Computed values

| Formula | Space group | Case | Functional | Remark | Defect formation energy [eV] |
|---|---|---|---|---|---|
| MgCdZn4O6 | Cm, monoclinic | neutral antisite Mg on the Zn sublattice (MgZn) (site 3 of 4), 24-atom cell, μ_i = μ_i(pure element) | PBE+D3(BJ) | doubtful: it includes the strain energy of another functional's geometry | -2.60 |